First-principles data

L1₁-ordered PtCu by PBE => electronic density of states near the Fermi level (within about 0.2 eV) 0.436 states/eV per atom, average Fermi velocity 7.285 10⁵ m/s
lead zirconium oxide (Amm2), under biaxial strain of +1% in the (010) plane by PBEsol => strain-induced change in total energy 1.693 meV atom⁻¹, mean in-plane stress σ_∥ (positive = tensile) 2.103 GPa
TiWCP (R3m), under biaxial strain of +2.4% in the (101̄0) plane by PBEsol => a 3.115 angstrom, length of lattice vector c 17.99 angstrom, density 8.880 g/cc, average distance from each atom to its closest neighbor 2.209 angstrom, shortest center-to-vertex distance in the Ti coordination polyhedron 2.088 angstrom, maximum first-shell Ti–neighbour separation r_max 2.121 angstrom
Ti₄MoAl₃ (Cm), under biaxial strain of -2% in the (100) plane by PBEsol => calculated energy band gap 0.00 eV
TiFe₃Ge₈ (C222) by LDA => formation energy per atom -0.18 eV/atom
TiNi₁₅Al₄ (P4/mmm), under biaxial strain of +1.5% in the (110) plane by PBEsol (remark: doubtful) => electronic density of states near the Fermi level (within about 0.4 eV) 0.808 states/eV per atom
CaCdSSe (Pmm2) by PET-OMat-S (machine-learned potential) => lowest Γ-point phonon frequency excluding acoustic modes (imaginary reported as negative) 50.72 1/cm
Al₂MoO₆ (P4₂/mnm) by r2SCAN => formation energy per atom -2.72 eV/atom
CuBSi (P6₃/mmc) by PBE => electronic density of states near the Fermi level (within about 0.2 eV) 0.154 states/eV per atom
silicon dioxide (I4₁/amd) by non-SCC DFTB (tight binding) => total energy with respect to the P3221 structure 312.9 meV atom⁻¹
HfSiC₂ (Cm) by GLLB-SC => calculated energy band gap 1.76 eV
MoTiS₃Te (P3m1) by r2SCAN+rVV10 => electronic density of states near the Fermi level (within about 0.2 eV) 0.481 states/eV per atom, largest single-site spin moment (m_max) 0.488 Bohr magnetons
L12 NbRu₃, 10 GPa by PBEsol (remark: without LO-TO splitting) => highest phonon wavenumber at q = 0 (without LO–TO splitting) 230 1/cm
BaPbO₂ (R3̄m) by PBEsol (remark: doubtful) => a 3.900 angstrom
calcium diiodide, 2D slab, at the lattice parameters of PbI₂ by PBEsol => average distance from each atom to its closest neighbor 3.131 angstrom, thickness excluding van der Waals radii 3.426 angstrom, mean Ca-site bond distance (CN = 6) 3.131 angstrom
GeZr₂O₆ (Immm) by LDA (remark: without LO-TO splitting) => highest phonon wavenumber at q = 0 (without LO–TO splitting) 671 1/cm